Simulation summary

DFT (r2SCAN) gives an O atom (bonded to 1 In, 1 Ga and 1 Zn; 3.21 Å from the defect) at interstitial H (charge +1; as a hydroxyl; nearest metals Zn at 2.4 Å, Ga at 2.6 Å, Ga at 2.6 Å, In at 3.1 Å and Zn at 3.2 Å) in amorphous InGaZnO4 of low density (5.53 g/cm³) (remark: such values missed their lab check; a learned potential made the glass) a nuclear quadrupole coupling constant C_Q of ¹⁷O of 5.93 MHz and an EFG tensor asymmetry of 0.34.